{"formula": "rhombohedral yttrium monoaluminate", "sg": "R32", "case": "v(Y)^×, 40-site supercell", "xc": "r²SCAN", "net spin magnetization integrated over the cell [Bohr magnetons]": 3, "highest spin moment of any atom [Bohr magnetons]": 0.467}
{"formula": "monoclinic magnesium cadmium zinc telluride MgCd3ZnTe5", "sg": "Cm", "case": "Bi(Te) (next to 1 Cd and 3 Mg), 1 out of 15", "xc": "PBEsol", "remark": "doubtful: the moment doesn't fit the electron count, so bands are partly filled on this k-mesh", "net spin magnetization integrated over the cell [Bohr magnetons]": 0.556, "highest spin moment of any atom [Bohr magnetons]": 0.127}
{"formula": "coesite (SiO2)", "sg": "C2/c", "case": "B substituting for Si (site 2 of 2), 1 in 8", "xc": "PBE", "net spin magnetization integrated over the cell [Bohr magnetons]": 1, "highest spin moment of any atom [Bohr magnetons]": 0.208}
{"formula": "PbHgS2", "sg": "R3m", "case": "Au substituting for Hg, 1 in 7", "xc": "PBE", "remark": "doubtful", "net spin magnetization integrated over the cell [Bohr magnetons]": 0.000, "highest spin moment of any atom [Bohr magnetons]": 0.000}
{"formula": "LaYAlGaO6", "sg": "R3", "case": "Zn substituting for Al, 1 in 4", "xc": "PBE", "remark": "doubtful: the moment doesn't fit the electron count, so bands are partly filled on this k-mesh", "net spin magnetization integrated over the cell [Bohr magnetons]": 0.852, "highest spin moment of any atom [Bohr magnetons]": 0.082}
{"formula": "MnTiO3", "sg": "R3c", "case": "Ag substituting for Mn, 1 in 8", "xc": "TPSS", "net spin magnetization integrated over the cell [Bohr magnetons]": 3.999, "highest spin moment of any atom [Bohr magnetons]": 4.206}
{"formula": "TiSSe", "case": "Fe(Ti) in a sheet, Fe doping level: 8.33%", "xc": "PBEsol", "net spin magnetization integrated over the cell [Bohr magnetons]": 2, "highest spin moment of any atom [Bohr magnetons]": 1.366}
{"formula": "ε-InSe", "sg": "P-6m2", "case": "neutral In vacancy (site 1 of 2), 32-atom cell", "xc": "vdW-DF-C09", "remark": "doubtful: the moment doesn't fit the electron count, so bands are partly filled on this k-mesh", "net spin magnetization integrated over the cell [Bohr magnetons]": 0.512, "highest spin moment of any atom [Bohr magnetons]": 0.052}